Simulation summary

crystal  case  method  remark  result
interstitially dissolved oxygen at the asymmetric 70° boundary between (10 -6 -4 1) and (8 -6 -2 -9) facing planes in hcp ruthenium  site ranked 41 of 137 from the most stable by a learned potential, 0.99 solute atoms per nm²  r²SCAN + Landauer transport  this method missed its lab check on pure metals' clean boundaries; it moved off that site as it relaxed  added area-specific resistance vs. the undoped boundary 0.003 fΩ m²; RA 0.762 fΩ m²; average probability that an electron coming from the (10 -6 -4 1) grain is reflected 51.7 %; average probability that an electron coming from the (8 -6 -2 -9) grain is reflected 57.5 %; Landauer conductance per unit area 0.7164 ×10¹⁵ S/m²
N at the Σ19 (116)[1-10] symmetric tilt grain boundary in bcc Mo  interstitial, 1.63 solute atoms per nm²  r²SCAN + Landauer transport  this method missed its lab check on pure metals' clean boundaries; may not be converged  added area-specific resistance vs. the undoped boundary -0.105 fΩ m²; RA 0.746 fΩ m²; mean electron reflectance 48.0 %; Landauer conductance per unit area 0.6428 ×10¹⁵ S/m²
Al at the Σ11 (113)[1-10] symmetric tilt grain boundary in fcc Rh  substituting for Rh, 2.78 solute atoms per nm²  r²SCAN + Landauer transport  this method missed its lab check on pure metals' clean boundaries; may not be converged  added area-specific resistance vs. the undoped boundary 0.133 fΩ m²; RA 0.327 fΩ m²; mean electron reflectance 43.6 %; Landauer conductance per unit area 1.332 ×10¹⁵ S/m²
Mn solute at the Cu Σ5(210)[001] STGB (fcc)  substituting for Cu, 3.5 solute atoms per nm²  r²SCAN + Landauer transport  this method missed its lab check on pure metals' clean boundaries; what a magnetic solute adds depends strongly on the functional; may not be converged  added area-specific resistance vs. the undoped boundary 0.093 fΩ m²; RA 0.235 fΩ m²; mean electron reflectance 21.3 %; Landauer conductance per unit area 0.9102 ×10¹⁵ S/m²
Cl solute at the Ir Σ5(310)[001] STGB (fcc)  substituting for Ir, 1.07 solute atoms per nm²  PBEsol + Landauer transport  the same calculation in r2SCAN missed its lab check on pure metals' clean boundaries; may not be converged  added area-specific resistance vs. the undoped boundary -0.005 fΩ m²; RA 0.779 fΩ m²; mean electron reflectance 61.6 %; Landauer conductance per unit area 0.7902 ×10¹⁵ S/m²
Cl on Ti sites of the (131) twin boundary in the C54 polymorph of TiSi2  2.74 solute atoms per nm², with a the shortest axis and c the longest  r²SCAN + Landauer transport  this method missed its lab check on pure metals' clean boundaries; the solute changed the boundary's structure; may not be converged  added area-specific resistance vs. the undoped boundary 0.24 fΩ m²; RA 2.18 fΩ m²; mean electron reflectance 57.7 %; Landauer conductance per unit area 0.2641 ×10¹⁵ S/m²
Σ3 (112) symmetric tilt grain boundary about the [1-10] axis in CsCl-type RuAl, with Cl substituting for Ru  1.15 solute atoms per nm²  LAK + Landauer transport  the same calculation in r2SCAN missed its lab check on pure metals' clean boundaries; may not be converged  added area-specific resistance vs. the undoped boundary 0.384 fΩ m²; RA 1.08 fΩ m²; mean electron reflectance 59.6 %; Landauer conductance per unit area 0.5511 ×10¹⁵ S/m²
Σ3 (112) symmetric tilt grain boundary about the [1-10] axis in CsCl-type NiAl, with Zn substituting for Ni  2.49 solute atoms per nm²  PBEsol + Landauer transport  the same calculation in r2SCAN missed its lab check on pure metals' clean boundaries; may not be converged  added area-specific resistance vs. the undoped boundary 0.030 fΩ m²; RA 0.311 fΩ m²; mean electron reflectance 24.6 %; Landauer conductance per unit area 0.7912 ×10¹⁵ S/m²